α-cristobalite SiO$_{2}$ (101) with silanol number α$_{OH}$ = 4.9 nm⁻² (single silanols), Cl atom (in CHCl3MoO2; bonded to Mo; Cl-Mo 2.26 Å) of the adsorbed product of the step O-MoCl4* + HCOOH → O-MoCl3(O2CH)* + HCl (earlier: MoCl5 binds at O-H and loses Cl as HCl), at a coverage of 0.61/nm² / r2SCAN ΔSCF on r2SCAN+rVV10 geometries (remark: not checked against measurements; the product may have lower forms) / Cl 2p3/2 binding energy shift relative to Cl bonded to H in gas-phase HCl -2.10 eV / initial-state term of ΔE$_{B}$(Cl 2p3/2) relative to Cl attached to H in HCl gas 0.52 eV / final-state relaxation contribution to the Cl 2p3/2 chemical shift from chlorine bonded to hydrogen in the free HCl molecule -2.62 eV